Calculated properties

MS0 gives a sheet of W4MoS6Te4 [Cm] (2 layers) (remark: doubtful) an ionization potential (IP) of 4.43 eV.
r2SCAN+SOC predicts that Ti5Mo2C7 [R-3m] (remark: doubtful: it includes the strain energy of another functional's geometry) has a formation enthalpy of -0.75 eV atom⁻¹.
r2SCAN predicts that a neutral Ge vacancy (next to 5 Ge, 2 Nb and 3 Ti) in TiNb2Ge6 [C222] (36-atom cell) has a mean outward NN displacement Δr around the defect of -0.040 Å and a maximum host-atom displacement of 0.265 Å.
PBEsol gives a Cu_In⁰ center (next to 12 Cu and 4 In) in HfCu₈In₃ [#1] (supercell size: 36 atoms, reference: pure elements) a formation energy of 0.22 eV.
r2SCAN predicts that YScAl2N4 [P2/m] has an a-axis lattice constant of 5.351 Å, a b lattice parameter of 3.124 Å and a length of lattice vector c of 5.409 Å.
PBEsol predicts that a two-dimensional crystal of Hf₂S₃Se has an electron affinity χ of 5.14 eV.
PBEsol gives TaWNb2Si4P4 [I4mm] a polycrystalline longitudinal sound velocity of 6.923 km/s, a transverse elastic wave velocity in the polycrystal of 4.065 km/s and a θD^el of 548.7 K.
PET-OMat-S (machine-learned potential) gives a K_Sr center (13-fold site) in BaSr₃Zn₂ [#99] (1 out of 12) an energy of substitution of 0.65 eV.
PET-MAD-S 1.6 (machine-learned potential) predicts that the (110) PdAgZn₂ surface [#123] (thickness t = 6.0 Å) has a surface formation energy of 1.14 J/m2.
HISS gives the (101) RhSn₂ surface [#140] (thickness t = 4.2 Å) a calculated bandgap of 0.00 eV. When bulk RhSn2 (C16, I4/mcm) is measured, the band gap is 0 eV (a metal, no gap).
r2SCAN predicts that the (112̄0) TiSi₂C₃ surface [#156] (thickness t = 6.3 Å) has a nearest-neighbor distance averaged over all atoms of 1.848 Å, a film thickness (nucleus to nucleus) of 5.017 Å and a shortest interatomic distance of 1.794 Å.
r2SCAN predicts that a v_Mg⁰ center (site 1 of 2) in Mg₂Cd₄SeTe₅ [#25] (supercell size: 24 atoms, reference: pure elements) has a formation energy of 4.17 eV.
PBEsol+DMFT gives MgNi₅P₂ [#71] a largest paramagnetic-state d-shell local moment at long times of 0.085 μ_B, a maximum instantaneous local moment of a d shell of 0.986 μ_B and an effective mass enhancement of 1.312.
HSE06 gives the (100) ZrTi₂Nb₆ surface [#12] (thickness t = 9.6 Å) a DOS within ~0.2 eV of EF of 0.961 states/eV per atom.
r2SCAN+D3(BJ) gives a two-dimensional crystal of ZrSnS₂Se₂ [#8] (layer number N = 1) a nearest-neighbor distance averaged over all atoms of 2.599 Å, a thickness between the outermost atoms of 3.208 Å, an a-axis lattice constant of 3.729 Å and a b lattice parameter of 6.537 Å.
PBEsol gives the (112̄0) Rh₂Co₃Ni surface [#156] (thickness t = 7.7 Å) a nearest-neighbor distance averaged over all atoms of 2.402 Å, a film thickness (nucleus to nucleus) of 6.526 Å and a shortest interatomic distance of 2.335 Å.